First-principles data

r2SCAN predicts that the (10-14) facet of rhombohedral Ir3Y (R-3m) has a surface energy σ of 2.23 J/m².